Compound  Functional  Remark  Result
a single Au adatom on Cu(111) under 1.5% of biaxial compression  r2SCAN+rVV10  not checked against measurements  E_d (hopping, easiest direction) 0.053 eV
a single Pt adatom on Ir(111) under 1.5% of biaxial compression  r2SCAN+rVV10  not checked against measurements  E_d (hopping, easiest direction) 0.289 eV
isolated W adatom on Ta(110) with 25% Mn in the top layer  r2SCAN+rVV10  not checked against measurements; the clean slab's structure differs between functionals; the added element's arrangement is assumed  E_d (hopping, easiest direction) 1.544 eV; energy barrier for the exchange mechanism with a surface atom 0.778 eV
a single W adatom on Al(111) under 1.5% of biaxial compression  RPBE  not checked against measurements; the adatom is metastable, as it's lower once it enters or rearranges the surface  E_d (hopping, easiest direction) 0.090 eV; energy barrier for the exchange mechanism with a surface atom 0.475 eV
lone P ad-atom directly on ZrN(100), with no layer in between  r2SCAN+rVV10  this method missed its lab check on barriers; the program warned about an electronic state  E_d (hopping, easiest direction) 1.328 eV
Ni/Mo(110) (single adatom, 1.5% biaxial tensile strain)  RPBE  not checked against measurements  E_d (hopping, easiest direction) 0.377 eV
a single Pt adatom on Ti(0001) under 3% of biaxial tension  r2SCAN+rVV10  not checked against measurements  E_d (hopping, easiest direction) 0.196 eV
Cu₁ on 1.5% biaxially strained (tensile) graphene  r2SCAN+rVV10  this method missed its lab check on barriers  E_d (hopping, easiest direction) 0.006 eV
Zr/Hf(0001) (single adatom)  PBEsol  the same calculation in r2SCAN+rVV10 missed its lab check on barriers  E_d (hopping, easiest direction) 0.042 eV
lone Mg ad-atom directly on GaN(10-10), with no layer in between  rev-vdW-DF2  the same calculation in r2SCAN+rVV10 missed its lab check on barriers; the adatom is metastable, as it's lower once it enters or rearranges the surface  E_d (hopping, easiest direction) 0.233 eV; hopping barrier in the direction with the second-lowest diffusion barrier 1.051 eV
Ni/Pd(111) (single adatom)  PBEsol  the same calculation in r2SCAN+rVV10 missed its lab check on barriers  E_d (hopping, easiest direction) 0.147 eV
Sb/Fe(100) (single adatom)  r2SCAN+rVV10  this method missed its lab check on barriers  E_d (hopping, easiest direction) 1.241 eV; energy barrier for the exchange mechanism with a surface atom 1.422 eV
lone Na ad-atom directly on MgO(100), with no layer in between  HSE06//r2SCAN+rVV10  the same calculation in r2SCAN+rVV10 missed its lab check on barriers  E_d (hopping, easiest direction) 0.121 eV
single Pt atom adsorbed on a pseudomorphic Ru single layer on Pt(111)  PBEsol  not checked against measurements; the added element's arrangement is assumed  E_d (hopping, easiest direction) 0.520 eV
a single Mn adatom on Si(111), with one F on each top Si atom  PBEsol  the same calculation in r2SCAN+rVV10 missed its lab check on barriers; functionals disagree on its spin; an idealized termination  E_d (hopping, easiest direction) 0.183 eV
isolated In adatom on a 1T-SnS2 monolayer  PBEsol  the same calculation in r2SCAN+rVV10 missed its lab check on barriers  E_d (hopping, easiest direction) 0.149 eV
Co adatom on pseudomorphic 2 ML Mo/Ru(0001)  r2SCAN+rVV10  not checked against measurements; functionals disagree on its spin; the added element's arrangement is assumed  E_d (hopping, easiest direction) 0.221 eV; hopping barrier in the direction with the second-lowest diffusion barrier 0.370 eV
Cl/Au(111) (single adatom)  PBEsol  the same calculation in r2SCAN+rVV10 missed its lab check on barriers  E_d (hopping, easiest direction) 0.056 eV
isolated Ag adatom on a 1T-ZrS2 monolayer  HSE06//r2SCAN+rVV10  the same calculation in r2SCAN+rVV10 missed its lab check on barriers; the program warned about an electronic state; may depend on the cell and k-mesh  E_d (hopping, easiest direction) 0.097 eV
single Ag adatom on bare CoSi2(111), ending in a Si-Co-Si trilayer  r2SCAN+rVV10  this method missed its lab check on barriers  E_d (hopping, easiest direction) 0.476 eV
isolated Fe adatom on the clean (001) surface of tetragonal β-Mo2N-type W2N  r2SCAN+rVV10  this method missed its lab check on barriers; the adatom is only metastable, as it can enter the surface; the adatom is metastable, as it's lower once it enters or rearranges the surface; the slab's magnetism may be an artefact; the surface is metastable, as it has a lower form  E_d (hopping, easiest direction) 1.049 eV
Sn/Ag(100) (single adatom)  RPBE  the same calculation in r2SCAN+rVV10 missed its lab check on barriers  E_d (hopping, easiest direction) 0.525 eV; energy barrier for the exchange mechanism with a surface atom 0.419 eV
H/Mg(0001) (single adatom)  RPBE  the same calculation in r2SCAN+rVV10 missed its lab check on barriers  E_d (hopping, easiest direction) 0.157 eV
isolated In adatom on NH-terminated TiN(111) (1 ML NH on the sites of the next N layer)  rev-vdW-DF2  the same calculation in r2SCAN+rVV10 missed its lab check on barriers; an idealized termination  E_d (hopping, easiest direction) 0.217 eV